DFT results

Compound	Space group	Case	Method	Formation energy [eV]
Eu2H3Br	P-3m1	neutral He interstitial, 24-atom cell, from the pure elements	DFT-PBEsol	1.1